Simulation summary

bare Ir(111) substrate, ordered monolayer of the alkyne C10H18 (R-C≡CH → RCC* + ½ H2, R = octyl)
functional: rev-vdW-DF2
remark: this kind of calculation missed its lab check
surface coverage that minimizes the energy per molecule (out of 3.93, 4.49 and 5.24): 3.93 molecules/nm²

clean (110) facet of NiAl, ordered monolayer of the phosphonic acid C11H25O4P (R-PO(OH)2 → RPO3H* + ½ H2, R = 11-hydroxyundecyl)
functional: optB88-vdW on rev-vdW-DF2 geometries
remark: this kind of calculation missed its lab check
energetically most favourable coverage on a per-molecule basis, of 3.46 and 4.33: 4.33 molecules/nm²

clean wz-ZnO(10-10) surface, ordered monolayer of the sulfonic acid C18H38O3S (R-SO3H → RSO3* + H*, R = octadecyl, H* on a surface anion)
functional: BEEF-vdW on rev-vdW-DF2 geometries
remark: this kind of calculation missed its lab check
surface coverage that minimizes the energy per molecule (out of 2.39, 2.98 and 3.98): 2.98 molecules/nm²

bare Ta(110) substrate, ordered monolayer of the carboxylic acid C5H10O2 (R-COOH → RCOO* + ½ H2, R = butyl)
functional: r²SCAN+rVV10 on rev-vdW-DF2 geometries
remark: this kind of calculation missed its lab check; at one density or more, a carboxylate has bent over, and binds through its carbon too
surface coverage that minimizes the energy per molecule (out of 3.72, 4.35 and 5.21): 3.72 molecules/nm²

bare Rh(111), ordered monolayer of the phosphonic acid C6H7O3P (R-PO(OH)2 → RPO3* + H2, R = phenyl)
functional: optB88-vdW on rev-vdW-DF2 geometries
remark: this kind of calculation missed its lab check
surface coverage that minimizes the energy per molecule (out of 3.22, 4.02 and 4.6): 4.02 molecules/nm²